Computed values

With r2SCAN+rVV10, we obtain for a free-standing (011) slab of polar orthorhombic (Pca21) HfO$_{2}$ with 8 cation layers (polar along c, each face carrying 2 × 2 F in place of 2 O per 37 Å²) (remark: not checked against measurements; rough) a triplet energy relative to the singlet of 5.0 eV.